Within DFT-HSE06, C4H12O3Si (space group P21/c) is found to have a calculated direct band gap of 6.69 eV and a calculated fundamental gap including spin–orbit effects of 6.66 eV.